Computed values

Crystal; Space group; Case; Theory; Remark; Result
Hf6CO2; P-31m; -; DFT-PBEsol; -; "density of states within about 0.2 eV of the Fermi level 0.782 states/eV per atom; shear modulus (Hill average) 84.00 GPa; Young's modulus (Hill average) 218.4 GPa; elastic constant C11 303.2 GPa; elastic constant C12 123.4 GPa; elastic constant C13 117.7 GPa"
Nb2WTaC4; Pmm2; -; DFT-PBEsol; -; "density of states within about 0.2 eV of the Fermi level 0.635 states/eV per atom; shear modulus (Hill average) 163.4 GPa; Young's modulus (Hill average) 418.7 GPa; Poisson's ratio (Hill average) 0.281; longitudinal speed of sound in a polycrystal 6.908 km/s; transverse speed of sound in a polycrystal 3.812 km/s"
AuHf4N2S; P-6m2; -; DFT-r2SCAN; -; density of states within about 0.2 eV of the Fermi level 0.329 states/eV per atom
Ga2Al2PN3; R3m; -; DFT-r2SCAN; -; density of states within about 0.2 eV of the Fermi level 0.074 states/eV per atom
Ti2W2Si3Ge; Pm; -; DFT (LDA); -; density of states within about 0.2 eV of the Fermi level 0.493 states/eV per atom
BaPtSn2Si; I4mm; -; DFT-HSE06; -; density of states within about 0.2 eV of the Fermi level 0.253 states/eV per atom
PtFe2Mn; R-3m; lattice parameters set to MnFe2Ni values; BEEF-vdW; -; "density of states within about 0.2 eV of the Fermi level 1.145 states/eV per atom; mean Fermi velocity 2.502 10⁵ m/s; spin polarisation near the Fermi level 4.73 %; largest spin moment on one atom 2.766 μB"
delta-HfN; -; +2.4% axial strain in the [111] direction; OFR2; -; "density of states within about 0.2 eV of the Fermi level 0.302 states/eV per atom; mean Fermi velocity 10.66 10⁵ m/s; energy relative to the unstrained cell 6.359 meV/atom; uniaxial stress, positive in tension 7.583 GPa"
D1a Ni4Mo; -; -; HISS; -; density of states within about 0.2 eV of the Fermi level 0.544 states/eV per atom
Zr3O; R-3c; -; DFT-r2SCAN; -; density of states within about 0.2 eV of the Fermi level 0.375 states/eV per atom
Sn4Ga2Pt2SrBa; Amm2; -; rVV10; -; density of states within about 0.2 eV of the Fermi level 0.329 states/eV per atom
Al2AgAu; P4/mmm; -; v2-sregTM; -; density of states within about 0.2 eV of the Fermi level 0.281 states/eV per atom
Ge3Si2C; P3m1; +2.4% biaxial strain in the (11-20) plane; SG4; -; "density of states within about 0.2 eV of the Fermi level 0.115 states/eV per atom; energy relative to the unstrained cell 12.71 meV/atom; mean in-plane stress, positive in tension 4.618 GPa"
NbTaN; P4/nmm; -; DFT-PBEsol; -; "density of states within about 0.2 eV of the Fermi level 0.567 states/eV per atom; shear modulus (Hill average) 121.7 GPa; Young's modulus (Hill average) 318.0 GPa; elastic constant C11 464.2 GPa; elastic constant C12 182.3 GPa; elastic constant C13 187.6 GPa"
InTaHf2; P4/mmm; -; rSCAN; -; "density of states within about 0.2 eV of the Fermi level 0.819 states/eV per atom; mean Fermi velocity 3.964 10⁵ m/s"
PtRu2Nb; P4/mmm; [100]–[001] shear strain: +3.38%; WC; -; "density of states within about 0.2 eV of the Fermi level 0.776 states/eV per atom; mean Fermi velocity 4.584 10⁵ m/s; energy relative to the unstrained cell 11.55 meV/atom; shear stress 7.481 GPa"
Sc2RuNi; P4/mmm; at 5 GPa; vdW-DF3-opt2; -; density of states within about 0.2 eV of the Fermi level 0.415 states/eV per atom
CuWTi; P4/nmm; -; vdW-DF2; -; density of states within about 0.2 eV of the Fermi level 0.554 states/eV per atom
Zn2Ag2Y; I4/mmm; biaxially strained by +1.2% in the (110) plane; DFT-PBEsol; -; "density of states within about 0.2 eV of the Fermi level 0.535 states/eV per atom; energy relative to the unstrained cell 2.699 meV/atom; mean in-plane stress, positive in tension 1.942 GPa"
MnNiCu2; I4/mmm; -; DFT-PBEsol; -; "density of states within about 0.2 eV of the Fermi level 0.457 states/eV per atom; mean Fermi velocity 4.945 10⁵ m/s; spin polarisation near the Fermi level -4.44 %; shear modulus (Hill average) 68.34 GPa; Young's modulus (Hill average) 180.9 GPa; elastic constant C11 215.2 GPa"
NiRh2Zr; P4/mmm; -; GAM; -; "density of states within about 0.2 eV of the Fermi level 1.289 states/eV per atom; mean Fermi velocity 2.606 10⁵ m/s"
SnTaBa2O6; P4/mmm; -1.5% axial strain in the [110] direction; DFT-PBEsol; -; "density of states within about 0.2 eV of the Fermi level 0.117 states/eV per atom; energy relative to the unstrained cell 2.136 meV/atom; uniaxial stress, positive in tension -3.171 GPa"
Al6AgIrTi; P4mm; lattice parameters set to TiIrCuAl6 values; WC; -; density of states within about 0.2 eV of the Fermi level 0.387 states/eV per atom
Zn5CuPt2; I4/mmm; -; vdW-DF-cx; -; density of states within about 0.2 eV of the Fermi level 0.303 states/eV per atom
Ni3Pt; R-3m; -; DFT (LDA); -; "density of states within about 0.2 eV of the Fermi level 1.727 states/eV per atom; mean Fermi velocity 2.535 10⁵ m/s; spin polarisation near the Fermi level -75.15 %; largest spin moment on one atom 0.678 μB"
Mn3Ir3CrV; P-6m2; +1% axial strain in the [11-20] direction; DFT-r2SCAN; -; "density of states within about 0.2 eV of the Fermi level 1.289 states/eV per atom; energy relative to the unstrained cell 1.507 meV/atom; uniaxial stress, positive in tension 3.610 GPa"
Ti6O; P-31m; +3.6% axial strain in the [0001] direction; r2SCAN+rVV10; -; "density of states within about 0.2 eV of the Fermi level 0.760 states/eV per atom; energy relative to the unstrained cell 14.87 meV/atom; uniaxial stress, positive in tension 8.509 GPa"
Ba2AgCuAs2; P-6m2; -; MS1; -; density of states within about 0.2 eV of the Fermi level 0.066 states/eV per atom
Si2GeSn; R3m; at 8 GPa; DFT-PBEsol; -; density of states within about 0.2 eV of the Fermi level 0.127 states/eV per atom
PdPtFeV; I-4m2; -; DFT (LDA); doubtful; "density of states within about 0.2 eV of the Fermi level 0.999 states/eV per atom; mean Fermi velocity 2.762 10⁵ m/s; spin polarisation near the Fermi level -48.85 %; largest spin moment on one atom 2.046 μB"
RhPtFeGe; F-43m; -; PBEsol+SOC; -; "density of states within about 0.2 eV of the Fermi level 1.295 states/eV per atom; largest spin moment on one atom 2.873 μB; largest orbital moment on one atom, in size 0.059 μB"
SnTi3C; Pm-3m; -; DFT-HSE06; -; density of states within about 0.2 eV of the Fermi level 0.501 states/eV per atom